Calculated properties

| formula | symmetry | case | measured | theory | calculated band gap [eV] |
|---|---|---|---|---|---|
| K2Na2Mg3ZnP4 | Fmm2 | - | - | HSE06 | 1.98 |
| NiCo | Fddd | - | - | r²SCAN+rVV10 | 0.00 |
| zinc-blende BeSe | F-43m | +3.38% shear deformation between [001] and [110] | unstrained BeSe (F-43m): band gap = 4.2 eV | r²SCAN-L | 2.89 |
| Ba2Sr2AsBiO | Imm2 | - | - | HISS | 1.48 |
| CuNiO2 | Pmmm | - | CuNiO2 (phase not stated): band gap = 2.4 eV (sol-gel film on p-Si) | r²SCAN | 0.00 |
| Rh3CuTi4 | P4/mmm | - | - | SCAN | 0.00 |
| MgAs2 | I4_122 | pressurized to 3 GPa | - | AM05 | 1.01 |
| TiWN2 | P-6m2 | - | - | HSE06 | 0.00 |
| CaMnSiCO6 | R3 | - | - | GW (G0W0@r²SCAN) | 4.84 |
| CsKLiSb | R3m | - | - | PBEsol | 0.29 |
| Zn6GeO8 | Fm-3m | - | - | PBEsol | 1.25 |
| TiW | Fd-3m | - | - | PBEsol | 0.00 |